Relaxed structures from a DFT study of these cases:
- an O vacancy with added N near the interface of HfO2/SiO2 on Si0.75Ge0.25(001) strained to Si
- an O vacancy near the interface of HfO2/SiO2 on Si0.75Ge0.25(001) strained to Si

They can include metastable forms and reference structures, such as a clean host or a free molecule. Learned potentials proposed many of the starting structures, and made any amorphous part.

A periodic cell (Ge22H4Hf33NO129Si100, net moment 1 μB), relaxed in r2SCAN:
289
Lattice="10.8885 0 0 0 10.8885 0 1.0626 -0.3853 38.1647" pbc="T T T"
O 2.843 2.751 0.083
O 8.311 8.12 0.13
Si 4.048 3.849 0.221
Si 9.475 9.256 0.198
Si 1.593 1.735 0.322
Si 1.996 7.039 0.289
Si 4.07 9.371 0.266
Si 7.204 6.965 0.395
Si 7.502 1.783 0.478
Si 9.145 3.551 0.475
Ge 2.826 0.037 1.529
Si 0.242 8.12 1.493
Si 8.511 0.034 1.632
Si 5.677 2.754 1.599
Si 3.066 5.489 1.637
Ge 5.586 8.165 1.623
Ge 8.304 5.368 1.72
Ge 0.064 2.736 1.763
Si 4.293 1.354 2.922
Si 9.807 6.766 2.946
Ge 1.555 4.191 2.99
Si 1.519 9.503 2.956
Ge 7.017 9.593 2.96
Si 6.919 4.067 3.118
Si 4.335 6.789 3.101
Si 9.764 1.273 3.168
Ge 2.932 2.711 4.347
Ge 8.398 8.132 4.336
Si 5.607 0.018 4.365
Si 8.341 2.691 4.42
Si 0.194 5.484 4.428
Si 2.906 8.18 4.359
Si 5.654 5.447 4.493
Si 0.258 10.82 4.457
Si 6.971 1.341 5.74
Si 1.56 6.832 5.741
Si 1.588 1.341 5.789
Si 4.265 4.082 5.761
Si 9.73 4.069 5.771
Si 7.041 6.795 5.808
Si 4.279 9.525 5.757
Si 9.739 9.491 5.753
Ge 8.349 -0.034 7.117
Si 0.209 2.704 7.144
Ge 5.608 2.694 7.133
Ge 2.909 5.456 7.136
Si 5.644 8.152 7.143
Si 2.959 0.017 7.161
Si 8.409 5.445 7.169
Ge 11.06 8.124 7.163
Si 9.734 1.332 8.496
Si 1.555 4.081 8.518
Ge 6.992 4.093 8.531
Si 4.297 6.794 8.534
Ge 1.558 9.54 8.536
Si 7.003 9.479 8.522
Si 4.288 1.349 8.573
Si 9.725 6.773 8.598
Si 5.681 -0.036 9.879
Si 11.017 -0.031 9.91
Ge 8.361 2.654 9.922
Si 2.942 2.779 9.895
Si 5.614 5.441 9.934
Si 11.135 5.429 9.929
Si 8.341 8.145 9.942
Ge 2.931 8.141 9.965
Si 1.549 1.365 11.111
Si 9.735 4.08 11.21
Si 7.013 1.238 11.321
Si 6.959 6.792 11.282
Si 4.366 9.525 11.26
Si 4.306 4.091 11.36
Si 1.562 6.77 11.379
Si 9.682 9.495 11.353
Ge 2.944 0.074 12.495
Ge 11.062 2.645 12.533
Si 5.67 2.61 12.638
Ge 8.351 5.392 12.612
Si 11.029 8.121 12.732
Ge 5.649 8.169 12.742
Si 8.318 -0.084 12.802
Si 3.022 5.534 12.772
Ge 1.531 4.093 13.877
Si 1.588 9.59 13.85
Si 4.272 1.335 14.033
Si 9.772 1.281 14.025
Si 7.056 3.917 13.982
Si 9.578 6.8 14.101
Si 4.218 7 14.273
Ge 6.98 9.473 14.36
N 6.1 4.61 15.123
Si 2.636 2.527 15.213
Si 10.851 5.208 15.223
Si 0.536 0.199 15.262
Si 8.724 2.901 15.303
Si 3.17 8.832 15.365
Si 5.006 10.441 15.387
O 1.582 1.376 15.71
Si 5.891 6.135 15.695
Si 7.924 7.611 15.665
O 9.799 4.057 15.793
H 0.733 5.833 16.318
O 3.069 3.321 16.556
O 8.093 2.236 16.655
O 11.105 10.305 16.667
H 5.282 -0.005 16.785
O 2.371 8.697 16.831
O 5.28 6.051 17.222
O 8.631 7.882 17.16
Si 1.16 9.42 17.666
O 6.515 3.787 18.027
Si 7.812 2.822 18.145
Si 2.631 3.437 18.107
O 1.093 4.01 18.233
O 10.038 5.908 18.18
Si 5.356 4.883 18.333
O 11.04 8.329 18.314
Si 9.663 7.473 18.356
O 9.238 3.47 18.635
O 3.859 4.335 18.706
O 2.719 1.969 18.772
Si 10.516 4.488 18.814
O 1.844 10.337 18.82
O 7.341 1.638 19.135
O 5.931 5.638 19.634
Si 2.044 0.819 19.677
O 8.934 7.707 19.819
O 0.568 1.385 20.074
O 6.669 10.135 20.143
Si 7.501 0.64 20.392
O 10.727 4.724 20.39
O 9.108 0.371 20.538
O 2.905 0.583 21.024
Si 6.396 5.19 21.1
Si 10.373 1.093 21.212
O 7.844 4.533 21.321
Si 9.188 8.001 21.399
Hf 6.023 8.828 21.459
O 5.301 4.132 21.693
O 10.381 8.958 21.697
O 7.066 1.262 21.812
O 3.28 5.762 21.845
O 6.4 6.672 21.794
Hf 9.739 4.499 22.017
O 10.03 2.453 22.101
O 4.181 8.239 22.075
O 7.865 8.612 22.232
O 2.836 3.156 22.348
O 9.328 6.61 22.285
O 1.575 7.712 22.294
Si 3.887 4.366 22.396
O 10.997 0.289 22.481
Si 3.034 7.193 22.54
O 5.417 10.281 22.732
Hf 3.133 1.04 22.938
O 11.305 4.848 23.331
Hf 0.693 9.239 23.259
O 2.58 9.968 23.438
Hf 7.59 6.661 23.558
Hf 6.579 0.87 23.693
O 4.888 1.956 23.746
O 1.578 1.809 23.895
O 6.478 5.018 24.015
Hf 10.425 1.538 24.123
O 3.83 4.599 24.05
O 8.404 1.989 24.183
O 8.868 4.887 24.155
O 3.352 7.211 24.216
O 5.888 7.629 24.281
Hf 4.449 9.199 24.287
Hf 1.835 3.827 24.353
O 11.482 7.836 24.805
Hf 10.437 6.051 24.921
O 10.633 10.594 24.89
O 8.755 7.489 24.992
O 6.219 10.165 25.051
O 3.708 0.336 25.221
Hf 7.507 3.615 25.194
Hf 5.041 5.927 25.172
O 10.994 3.075 25.425
O 6.573 1.682 25.711
O 1.381 5.484 25.656
Hf 4.536 2.201 25.876
O 2.708 3.005 26.073
O 5.585 4.012 26.118
Hf 2.16 7.326 26.174
O 3.714 8.78 26.191
O 6.713 6.264 26.506
O 3.76 6.035 26.687
O 8.598 9.778 26.702
O 9.795 5.999 26.796
Hf 6.812 -0.242 26.919
Hf 10.52 10.42 26.945
O 1.447 0.774 27.011
Hf 8.296 7.594 26.975
O 1.274 9.116 27.032
O 7.996 3.755 27.087
Hf 3.017 10.478 27.063
O 9.918 1.452 27.192
Hf 0.932 2.713 27.323
O 4.685 0.894 27.514
O 6.486 8.816 27.72
Hf 6.508 4.911 28.074
O 1.942 6.908 28.24
O 9.963 7.947 28.206
O 7.259 1.13 28.356
O 10.386 3.905 28.374
Hf 8.873 2.486 28.543
O 2.233 3.792 28.485
O 4.896 3.671 28.64
Hf 3.372 5.473 28.661
O 8.021 6.163 28.735
Hf 9.953 5.846 28.924
O 5.219 6.387 29.02
O 2.766 9.718 29.027
O 10.62 10.335 29.034
Hf 0.83 8.508 29.14
Hf 5.59 1.876 29.366
O 0.921 1.862 29.51
O 7.294 3.457 29.573
Hf 5.756 8.327 29.55
O 5.401 10.479 29.823
O 3.721 1.5 30.06
O 11.07 6.928 30.284
O 9.273 1.871 30.441
Hf 2.353 2.964 30.358
O 2.895 5.11 30.547
O 7.375 8.199 30.523
Hf 10.895 0.483 30.744
Hf 3.597 10.355 30.68
O 9.531 4.655 30.903
O 0.916 9.354 31.05
O 4.393 8.462 31.053
O 5.847 2.486 31.402
Hf 7.924 3.229 31.557
O 1.941 0.845 31.762
O 1.049 3.676 31.816
Si 10.57 4.49 32.119
Si 7.702 8.394 32.093
O 3.497 3.37 32.229
O 7.062 4.916 32.225
Hf 11.155 7.856 32.296
O 9.874 0.076 32.435
O 2.382 7.202 32.424
O 9.162 7.832 32.362
O 7.451 9.941 32.465
Hf 2.504 5.173 32.616
Si 4.825 2.587 32.672
O 7.801 1.693 32.796
O 11.224 5.801 32.788
O 6.49 7.579 32.908
O 3.203 9.825 32.865
O 4.252 1.106 33.049
Si 8.401 0.23 33.076
Si 2.74 0.462 33.149
O 4.713 5.931 33.095
Hf 4.043 7.94 33.118
O 9.747 3.569 33.215
Si 6.362 5.926 33.237
O 5.433 3.307 34.005
O 11.19 8.707 34.091
O 1.911 0.766 34.465
O 2.429 5.166 34.579
O 8.255 0.04 34.7
O 7.174 5.823 34.651
Si 9.966 3.415 34.874
O 3.407 7.583 34.979
O 11.496 2.87 35.211
O 8.779 2.484 35.419
O 9.625 4.893 35.419
O 9.25 7.449 35.396
O 3.477 2.526 35.484
Si 5.104 2.779 35.527
Si 10.75 8.117 35.517
Si 1.944 1.948 35.582
Si 8.477 6.041 35.606
Si 2.429 6.419 35.596
Si 7.794 1.215 35.705
O 6.182 1.544 35.663
O 11.811 6.953 35.883
O 5.439 3.771 36.782
O 10.807 9.19 36.769
O 1.847 1.255 37.044
O 2.834 5.835 37.065
O 7.858 5.963 37.107
O 8.114 0.739 37.208
H 5.785 9.555 37.223
H 10.715 3.603 37.327
O 4.018 7.886 37.966

A periodic cell (Ge22H4Hf33NO129Si100, charge +1), relaxed in r2SCAN:
289
Lattice="10.8885 0 0 0 10.8885 0 1.0626 -0.3853 38.1647" pbc="T T T"
O 2.862 2.782 0.095
O 8.33 8.152 0.143
Si 4.068 3.88 0.217
Si 9.495 9.287 0.196
Si 1.613 1.764 0.326
Si 2.019 7.075 0.288
Si 4.094 9.405 0.273
Si 7.225 6.994 0.4
Si 7.524 1.819 0.484
Si 9.169 3.587 0.479
Ge 2.855 0.075 1.537
Si 0.268 8.159 1.497
Si 8.54 0.071 1.635
Si 5.703 2.798 1.609
Si 3.095 5.527 1.635
Ge 5.611 8.198 1.628
Ge 8.333 5.405 1.727
Ge 0.09 2.772 1.765
Si 4.323 1.393 2.934
Ge 1.584 4.229 2.992
Si 9.837 6.805 2.956
Si 1.548 9.542 2.966
Ge 7.044 9.63 2.965
Si 6.949 4.115 3.133
Si 4.359 6.827 3.108
Si 9.792 1.313 3.175
Ge 8.429 8.174 4.34
Si 5.643 0.061 4.373
Si 8.377 2.736 4.428
Ge 2.961 2.755 4.353
Si 0.232 5.526 4.432
Si 2.94 8.224 4.369
Si 0.29 -0.023 4.467
Si 5.685 5.501 4.51
Si 1.62 1.389 5.805
Si 7.009 1.386 5.752
Si 4.302 4.122 5.771
Si 9.769 4.115 5.782
Si 1.599 6.873 5.751
Si 7.068 6.859 5.831
Si 9.771 9.534 5.759
Si 4.313 9.573 5.773
Ge 8.398 0.021 7.127
Ge 5.641 2.73 7.144
Ge 2.963 5.508 7.14
Si 2.996 0.067 7.175
Si 0.248 2.755 7.168
Si 8.432 5.485 7.169
Ge 0.206 8.168 7.159
Si 5.693 8.238 7.181
Si 9.78 1.37 8.526
Si 1.618 4.131 8.528
Ge 7.036 4.114 8.545
Si 4.361 6.839 8.543
Ge 1.59 9.584 8.535
Si 4.328 1.394 8.603
Si 9.739 6.825 8.582
Si 7.043 9.598 8.581
Si 11.078 0.015 9.932
Si 2.996 2.822 9.922
Si 5.675 5.475 9.941
Si 11.152 5.476 9.883
Ge 2.996 8.201 9.939
Si 8.384 8.222 9.937
Si 5.736 0.098 9.989
Ge 8.385 2.671 9.956
Si 1.611 1.408 11.149
Si 9.815 4.081 11.181
Si 1.563 6.848 11.289
Si 7.026 6.84 11.27
Si 4.399 9.583 11.28
Si 4.369 4.146 11.391
Si 9.699 9.573 11.37
Si 7.033 1.413 11.522
Ge 3.06 0.168 12.536
Ge 11.08 2.645 12.546
Ge 8.54 5.513 12.523
Si 2.912 5.509 12.649
Ge 5.659 8.152 12.731
Si 11.138 8.231 12.677
Si 8.316 -0.08 12.886
Si 5.757 2.928 12.942
Si 1.657 9.685 13.849
Ge 1.615 4.021 13.896
Si 9.882 6.786 14.039
Si 9.754 1.337 14.066
Si 4.029 7.004 14.106
Si 4.401 1.36 14.153
Si 7.341 4.427 14.228
Ge 6.995 9.324 14.405
Si 0.535 0.233 15.297
Si 2.703 2.482 15.272
Si 11.038 5.176 15.285
N 7.073 5.939 15.295
Si 8.802 3.004 15.39
Si 3.17 8.854 15.406
Si 8.144 7.391 15.485
Si 5.089 10.377 15.468
Si 5.425 5.956 15.598
O 1.596 1.385 15.764
O 9.981 4.047 15.897
H 0.909 5.841 16.365
O 3.09 3.305 16.619
O 8.146 2.224 16.664
O 11.093 10.298 16.671
O 2.339 8.666 16.829
H 5.348 -0.115 16.881
O 4.942 5.635 17.078
O 8.571 7.629 17.065
Si 1.1 9.359 17.668
O 6.432 3.644 17.93
Si 7.781 2.741 18.163
Si 2.573 3.288 18.163
O 10.052 5.803 18.17
O 10.956 8.241 18.201
O 1.049 3.872 18.262
Si 9.613 7.346 18.313
Si 5.252 4.659 18.37
O 2.648 1.781 18.712
O 9.171 3.415 18.692
Si 10.487 4.394 18.85
O 3.801 4.12 18.864
O 1.76 10.195 18.881
O 7.272 1.558 19.118
O 5.911 5.549 19.525
Si 1.979 0.697 19.707
O 8.887 7.642 19.755
O 11.406 1.305 20.081
O 6.599 10.081 20.128
Si 7.442 0.572 20.393
O 10.716 4.663 20.408
O 9.051 0.318 20.507
O 2.857 0.509 21.04
Si 6.363 5.165 21.04
Si 10.304 1.037 21.213
O 7.805 4.498 21.255
Si 9.152 7.956 21.345
Hf 5.964 8.803 21.483
O 5.26 4.12 21.636
O 10.36 8.901 21.624
O 6.361 6.65 21.705
O 7.021 1.209 21.806
O 3.235 5.728 21.819
Hf 9.686 4.448 22.023
O 4.116 8.207 22.013
O 9.971 2.407 22.08
O 9.279 6.566 22.229
O 7.84 8.576 22.189
O 2.821 3.109 22.329
O 1.521 7.662 22.285
Si 3.854 4.336 22.372
O 10.9 0.229 22.489
Si 2.988 7.16 22.518
O 5.341 10.271 22.736
Hf 3.109 1 22.956
Hf 11.526 9.192 23.238
O 11.265 4.806 23.312
O 2.519 9.922 23.436
Hf 7.558 6.645 23.517
Hf 6.539 0.839 23.704
O 4.862 1.943 23.748
O 1.529 1.774 23.86
O 3.796 4.579 24.022
O 6.443 5.008 23.975
Hf 10.382 1.5 24.133
O 8.83 4.857 24.118
O 8.362 1.966 24.168
O 3.319 7.191 24.192
O 5.849 7.617 24.206
Hf 1.8 3.793 24.336
Hf 4.393 9.179 24.29
O 11.436 7.801 24.792
Hf 10.402 6.013 24.91
O 10.598 10.562 24.894
O 8.714 7.453 24.959
Hf 5.007 5.91 25.143
O 6.177 10.138 25.05
O 3.667 0.312 25.192
Hf 7.463 3.595 25.175
O 10.965 3.047 25.414
O 1.35 5.455 25.633
O 6.543 1.658 25.709
Hf 4.507 2.181 25.88
O 2.675 2.976 26.051
O 5.548 3.995 26.079
Hf 2.122 7.297 26.163
O 3.68 8.752 26.184
O 6.675 6.248 26.475
O 3.729 6.012 26.664
O 8.559 9.755 26.687
O 9.761 5.978 26.779
Hf 6.771 -0.266 26.923
Hf 10.482 10.394 26.949
O 1.415 0.752 27.005
Hf 8.265 7.575 26.955
O 1.243 9.093 27.019
O 7.962 3.739 27.063
Hf 2.978 10.452 27.057
O 9.887 1.431 27.183
Hf 0.904 2.692 27.322
O 4.654 0.858 27.498
O 6.46 8.787 27.713
Hf 6.48 4.899 28.055
O 1.909 6.882 28.224
O 9.938 7.933 28.182
O 7.231 1.113 28.347
O 10.356 3.892 28.36
Hf 8.843 2.472 28.533
O 2.215 3.77 28.473
O 4.878 3.641 28.604
Hf 3.345 5.455 28.649
O 7.991 6.157 28.711
Hf 9.925 5.835 28.916
O 5.194 6.365 29.004
O 2.738 9.7 29.014
O 10.593 10.316 29.034
Hf 11.693 8.494 29.133
Hf 5.57 1.861 29.364
O 0.9 1.849 29.503
O 7.274 3.454 29.56
Hf 5.741 8.306 29.551
O 5.377 10.458 29.807
O 3.703 1.485 30.053
O 11.041 6.921 30.272
O 9.251 1.861 30.428
Hf 2.334 2.951 30.358
O 2.877 5.095 30.536
O 7.361 8.196 30.527
Hf 10.876 0.473 30.742
Hf 3.572 10.337 30.67
O 9.518 4.648 30.895
O 4.372 8.447 31.042
O 0.906 9.345 31.041
O 5.833 2.482 31.393
Hf 7.908 3.226 31.551
O 1.926 0.842 31.761
O 1.036 3.67 31.812
Si 10.558 4.487 32.113
Si 7.691 8.394 32.096
O 3.487 3.366 32.225
O 7.055 4.912 32.23
Hf 11.146 7.852 32.296
O 9.862 0.077 32.435
O 2.374 7.194 32.419
O 9.153 7.834 32.364
O 7.44 9.94 32.474
Hf 2.495 5.168 32.617
Si 4.815 2.584 32.67
O 7.789 1.695 32.794
O 11.215 5.798 32.779
O 6.479 7.577 32.909
O 3.194 9.823 32.853
O 4.244 1.105 33.049
Si 8.389 0.233 33.081
Si 2.732 0.461 33.146
O 4.706 5.927 33.1
Hf 4.036 7.936 33.114
O 9.739 3.571 33.215
Si 6.357 5.924 33.244
O 5.43 3.306 33.999
O 11.192 8.706 34.088
O 1.915 0.77 34.47
O 2.419 5.177 34.582
O 8.251 0.051 34.708
O 7.174 5.83 34.657
Si 9.967 3.424 34.873
O 3.401 7.594 34.975
O 11.495 2.875 35.215
O 8.78 2.496 35.425
O 9.628 4.903 35.418
O 9.251 7.463 35.402
O 3.48 2.539 35.489
Si 5.107 2.79 35.526
Si 10.752 8.128 35.518
Si 1.947 1.957 35.583
Si 8.481 6.052 35.608
Si 2.426 6.432 35.598
Si 7.796 1.228 35.714
O 6.184 1.557 35.675
O 11.81 6.964 35.896
O 5.448 3.791 36.776
O 10.816 9.211 36.766
O 1.861 1.273 37.054
O 2.849 5.865 37.071
O 7.874 5.982 37.118
O 8.12 0.766 37.223
H 5.813 9.592 37.234
H 10.741 3.646 37.334
O 4.041 7.922 37.97

A periodic cell (Ge22H4Hf33NO129Si100, net moment 1 μB), relaxed in r2SCAN:
289
Lattice="10.8885 0 0 0 10.8885 0 1.0626 -0.3853 38.1647" pbc="T T T"
O 2.839 2.763 0.082
O 8.308 8.133 0.13
Si 4.044 3.861 0.219
Si 9.472 9.27 0.196
Si 1.589 1.747 0.324
Si 1.996 7.056 0.287
Si 4.069 9.387 0.274
Si 7.202 6.978 0.398
Si 7.498 1.8 0.481
Si 9.14 3.569 0.481
Ge 2.824 0.054 1.536
Si 0.242 8.137 1.493
Si 8.511 0.05 1.63
Si 5.674 2.773 1.603
Si 3.066 5.505 1.634
Ge 5.585 8.179 1.628
Ge 8.3 5.386 1.731
Ge 0.063 2.753 1.763
Si 4.291 1.373 2.93
Ge 1.554 4.21 2.991
Si 9.807 6.788 2.954
Si 1.516 9.519 2.964
Ge 7.017 9.613 2.963
Si 6.912 4.088 3.13
Si 4.331 6.804 3.104
Si 9.762 1.291 3.17
Ge 8.4 8.158 4.342
Si 5.61 0.04 4.369
Ge 2.929 2.733 4.352
Si 8.341 2.71 4.424
Si 0.198 5.505 4.431
Si 2.907 8.197 4.365
Si 5.645 5.469 4.509
Si 0.254 10.84 4.464
Si 1.584 1.364 5.795
Si 6.971 1.365 5.75
Si 4.254 4.101 5.78
Si 9.73 4.093 5.773
Si 7.038 6.828 5.813
Si 1.563 6.85 5.751
Si 4.282 9.545 5.76
Si 9.738 9.517 5.769
Ge 8.351 -0.001 7.137
Ge 5.607 2.714 7.146
Si 2.963 0.04 7.16
Si 0.205 2.729 7.153
Ge 2.901 5.476 7.161
Si 8.404 5.471 7.164
Ge 11.065 8.145 7.17
Si 5.654 8.191 7.157
Si 9.732 1.369 8.52
Si 1.537 4.098 8.545
Ge 6.995 4.121 8.535
Si 4.316 6.816 8.537
Ge 1.567 9.567 8.536
Si 4.286 1.365 8.583
Si 9.716 6.795 8.594
Si 7.002 9.528 8.557
Si 5.684 0.019 9.933
Si 11.032 0 9.912
Si 2.94 2.787 9.904
Si 11.086 5.441 9.947
Si 5.629 5.466 9.949
Si 8.354 8.178 9.944
Ge 8.353 2.699 9.952
Ge 2.962 8.171 9.952
Si 1.546 1.39 11.138
Si 9.693 4.113 11.291
Si 1.556 6.801 11.31
Si 6.98 6.826 11.292
Si 4.37 9.549 11.291
Si 9.691 9.542 11.348
Si 6.995 1.337 11.385
Si 4.303 4.106 11.355
Ge 2.95 0.096 12.528
Ge 11.045 2.649 12.57
Si 2.967 5.533 12.697
Ge 8.323 5.475 12.728
Si 11.091 8.167 12.673
Si 8.324 -0.03 12.793
Si 5.663 2.727 12.759
Ge 5.682 8.178 12.779
Ge 1.557 4.076 13.884
Si 1.634 9.575 13.879
Si 4.289 1.327 14.08
Si 9.748 1.303 14.079
Si 9.736 6.864 14.083
Si 6.954 4.109 14.168
Si 4.226 6.887 14.188
Ge 7.049 9.505 14.356
Si 2.629 2.5 15.242
Si 10.906 5.215 15.239
Si 0.536 0.153 15.32
Si 8.684 2.974 15.327
Si 3.256 8.749 15.353
Si 5.06 10.405 15.399
Si 5.829 5.764 15.521
O 1.553 1.367 15.721
Si 8.26 7.804 15.703
O 9.811 4.092 15.785
N 7.074 6.724 15.946
H 0.794 5.806 16.348
O 3.032 3.285 16.598
O 8.146 2.209 16.666
O 11.22 10.232 16.735
H 5.289 -0.052 16.808
O 2.488 8.624 16.828
O 4.992 5.322 16.861
O 9.015 8.159 17.129
Si 1.304 9.338 17.704
Si 2.563 3.364 18.143
O 6.433 3.535 18.08
Si 7.83 2.724 18.17
O 1.037 3.955 18.243
O 10.039 5.918 18.162
Si 5.263 4.635 18.285
Si 9.821 7.511 18.377
O 11.273 8.23 18.438
O 9.196 3.483 18.655
O 2.658 1.881 18.751
O 3.786 4.193 18.837
Si 10.48 4.493 18.812
O 2.005 10.24 18.85
O 7.455 1.491 19.122
O 5.903 5.573 19.447
Si 2.061 0.733 19.694
O 9.017 7.738 19.799
O 11.435 1.227 20.044
O 6.645 10.07 20.14
Si 7.513 0.543 20.413
O 10.707 4.732 20.386
O 9.104 0.237 20.622
O 2.918 0.564 21.048
Si 6.361 5.181 20.953
Si 10.375 1.012 21.218
O 7.809 4.528 21.228
Si 9.185 7.982 21.394
Hf 5.981 8.789 21.46
O 5.267 4.145 21.596
O 6.361 6.65 21.666
O 7.047 1.216 21.799
O 3.233 5.747 21.825
O 10.345 8.95 21.773
Hf 9.693 4.45 21.986
O 10.019 2.403 22.054
O 4.133 8.221 22.052
O 9.307 6.569 22.245
O 7.835 8.558 22.21
O 2.831 3.132 22.329
Si 3.871 4.353 22.35
O 1.532 7.688 22.315
O 11.04 0.273 22.503
Si 2.995 7.173 22.532
O 5.385 10.261 22.733
Hf 3.129 1.024 22.956
O 11.271 4.8 23.304
Hf 0.681 9.225 23.295
Hf 7.56 6.621 23.486
O 2.573 9.944 23.455
Hf 6.561 0.84 23.687
O 4.885 1.947 23.743
O 1.574 1.805 23.902
O 3.823 4.587 24.009
O 6.451 4.993 23.98
Hf 10.419 1.531 24.116
O 8.84 4.85 24.108
O 8.392 1.97 24.161
O 3.328 7.192 24.208
O 5.863 7.599 24.204
Hf 1.828 3.82 24.331
Hf 4.427 9.178 24.28
O 11.443 7.817 24.825
Hf 10.41 6.021 24.887
O 8.709 7.438 24.943
O 10.618 10.593 24.895
O 6.203 10.136 25.049
Hf 5.021 5.909 25.143
O 3.699 0.329 25.219
Hf 7.486 3.594 25.17
O 10.979 3.063 25.419
O 1.36 5.469 25.624
O 6.564 1.659 25.702
Hf 4.525 2.188 25.879
O 2.7 3.001 26.059
O 5.571 3.999 26.093
Hf 2.139 7.304 26.167
O 3.699 8.76 26.186
O 6.681 6.259 26.484
O 3.741 6.009 26.668
O 8.587 9.754 26.678
O 9.77 5.98 26.763
Hf 6.804 -0.258 26.911
Hf 8.281 7.571 26.937
Hf 10.505 10.406 26.947
O 1.439 0.762 27.009
O 1.264 9.107 27.027
O 7.979 3.742 27.064
Hf 3.005 10.461 27.059
O 9.907 1.438 27.191
Hf 0.922 2.702 27.311
O 4.675 0.878 27.512
O 6.476 8.804 27.713
Hf 6.492 4.901 28.049
O 1.925 6.888 28.229
O 9.958 7.93 28.175
O 7.249 1.118 28.347
O 10.373 3.899 28.359
Hf 8.859 2.481 28.532
O 2.222 3.776 28.477
O 4.886 3.655 28.614
Hf 3.361 5.457 28.649
O 8.007 6.156 28.706
Hf 9.938 5.841 28.903
O 5.206 6.374 29.006
O 2.755 9.704 29.023
O 10.601 10.319 29.032
Hf 0.817 8.497 29.133
Hf 5.58 1.864 29.358
O 0.906 1.852 29.507
Hf 5.749 8.313 29.543
O 7.28 3.453 29.56
O 5.392 10.469 29.817
O 3.711 1.491 30.054
O 11.048 6.924 30.271
O 9.259 1.864 30.43
Hf 2.34 2.953 30.355
O 2.887 5.098 30.538
O 7.365 8.189 30.522
Hf 10.882 0.475 30.74
Hf 3.588 10.346 30.674
O 9.519 4.649 30.892
O 4.386 8.453 31.045
O 0.904 9.346 31.043
O 5.834 2.487 31.394
Hf 7.911 3.226 31.547
O 1.93 0.84 31.758
O 1.037 3.672 31.808
Si 10.558 4.487 32.108
Si 7.692 8.39 32.091
O 3.484 3.364 32.227
O 7.056 4.913 32.224
Hf 11.145 7.852 32.292
O 9.863 0.077 32.433
O 2.373 7.196 32.415
O 9.152 7.829 32.361
O 7.442 9.937 32.464
Hf 2.493 5.168 32.61
Si 4.815 2.585 32.667
O 7.788 1.691 32.787
O 11.214 5.797 32.777
O 6.481 7.575 32.907
O 3.196 9.821 32.857
O 4.245 1.103 33.044
Si 8.389 0.23 33.074
Si 2.732 0.459 33.145
O 4.705 5.926 33.093
Hf 4.036 7.934 33.111
O 9.737 3.569 33.209
Si 6.355 5.922 33.238
O 5.424 3.306 33.999
O 11.182 8.705 34.086
O 1.908 0.765 34.463
O 2.418 5.171 34.575
O 8.243 0.045 34.698
O 7.166 5.823 34.653
Si 9.959 3.418 34.868
O 3.397 7.587 34.971
O 11.487 2.87 35.208
O 8.769 2.489 35.413
O 9.62 4.897 35.413
O 9.242 7.453 35.394
O 3.469 2.53 35.481
Si 5.096 2.784 35.525
Si 10.742 8.121 35.514
Si 1.937 1.95 35.579
Si 8.471 6.044 35.606
Si 2.42 6.424 35.593
Si 7.786 1.221 35.705
O 6.174 1.55 35.663
O 11.802 6.956 35.881
O 5.432 3.779 36.777
O 10.801 9.197 36.764
O 1.843 1.261 37.044
O 2.832 5.85 37.063
O 7.859 5.968 37.111
O 8.108 0.755 37.21
H 5.786 9.575 37.234
H 10.705 3.624 37.331
O 4.019 7.902 37.965
